Computed values

When a Zn atom (neighbours O at 1.91, 1.99 and 2.03 Å; H at 1.69 Å; nearest metal In at 3.05 Å; 1.69 Å from the defect) at an O vacancy holding two H (charge +2; as one H on metal and a hydroxyl; the missing O was bonded to 1 In, 1 Ga and 2 Zn; nearest metals Ga at 1.8 Å, Zn at 2.1 Å, In at 2.3 Å, Zn at 2.5 Å and Zn at 3.3 Å) in amorphous phase of InGaZnO4 (270 K/ps quench) is calculated with r2SCAN (remark: such values missed their lab check; a learned potential made the glass), the C_Q(⁶⁷Zn) is -20.3 MHz and the η (EFG) is 0.60.